Simulation summary

[HSE06 with spin-orbit coupling] trigonal ThAg2As2 in P-3m1: calculated bandgap = 1.1 eV
[DFT-r2SCAN] orthorhombic Sr2AgSi3 in Fmmm: hyperbolic bandwidth = 0.00 eV, C* (CIE L*C*h) = 7, lightness L* = 69, color coordinate a* = -2, b* color value (+ yellow, − blue) = -6, lowest plasma energy ħω_p over all polarisations = 1.24 eV
[r²SCAN+rVV10] rhombohedral BaSr3N2Cl2 in R3m (remark: without LO-TO splitting): top zone-centre optical mode = 451 1/cm
[DFT-r2SCAN] CaCu4Zn in P-6m2: current spin polarisation (positive for majority spin) = 0.0 %, smallest principal plasma frequency = 5.43 eV, largest principal value of the plasma frequency tensor = 8.43 eV, ρλ = 10.3 10⁻¹⁶ Ω m², ρ0λ along the optimal transport axis = 6.4 10⁻¹⁶ Ω m², ρ × λ (worst-case axis) = 14.9 10⁻¹⁶ Ω m²